DFT results

When the 12 non-hydroxyl O atoms (those within 4 Å of the defect) at interstitial H (charge +1; as a hydroxyl; nearest metals Ga at 2.3 Å, Zn at 2.4 Å, Zn at 2.5 Å, Zn at 2.7 Å and Ga at 2.9 Å) in amorphous multicomponent oxide with In, Ga and Zn cations in a mole ratio of 1:3:2 is calculated with r²SCAN (remark: not checked against measurements; a learned potential made the glass; includes a lasting rearrangement of the glass; without the cell's charged background, about 0.2 eV higher per unit of positive charge), the average O 1s XPS binding-energy shift (initial-state approximation, referenced to the same atoms without the defect) is 0.11 eV.